First-principles data

Formula  Space group  Method  Volume [Å3/atom]
SrPb2BaHF7  Amm2, no. 38  GGA-PBEsol  17.3
ecandrewsite (ZnTiO3)  -  GGA-PBE  10.7